Simulation summary

When Ca2PdAuP2 [P-6m2] is calculated with HSE06, the DOS within ~0.2 eV of EF is 0.141 states/eV per atom.
When Ir2 Pb1 Sc1 [#225] is calculated with r²SCAN+rVV10, the DOS within ~0.2 eV of EF is 0.307 states/eV per atom, the mean magnitude of the group velocity on the Fermi surface is 5.660 10⁵ m/s, the near-EF spin polarization is 73.95 % and the maximum spin magnetic moment on a single atom is 0.554 Bohr magnetons.
When Ag3 Sb1 [#59] ((010) plane strained biaxially by +0.75%) is calculated with MS0, the DOS within ~0.2 eV of EF is 0.207 states/eV per atom, the E_strained − E_unstrained is 0.419 meV atom⁻¹ and the avg. in-plane stress (+ = tension) is 0.976 GPa.
When Hf1 Zn1 [#123] (lattice fixed to that of TiZn) is calculated with LDA (VWN), the DOS within ~0.2 eV of EF is 0.694 states/eV per atom and the mean magnitude of the group velocity on the Fermi surface is 5.032 10⁵ m/s.
We ran HSEsol on Ag3 Mg2 Sr1 [#191] and found that its DOS within ~0.2 eV of EF is 0.338 states/eV per atom.
We ran PBEsol on BaCu2P4 [I4/mmm] and found that its DOS within ~0.2 eV of EF is 0.339 states/eV per atom, its polycrystalline shear modulus in the Voigt-Reuss-Hill approximation is 28.75 GPa, its Hill-averaged Young's modulus is 77.86 GPa, its C11 is 145.8 GPa, its C12 is 58.95 GPa and its C13 is 67.79 GPa.
When Al1 Fe2 [#140] is calculated with WC, the DOS within ~0.2 eV of EF is 0.749 states/eV per atom, the near-EF spin polarization is -39.30 % and the maximum spin magnetic moment on a single atom is 2.234 Bohr magnetons.
We ran PBEsol on In2B2NSb3 [P3m1] and found that its DOS within ~0.2 eV of EF is 0.197 states/eV per atom.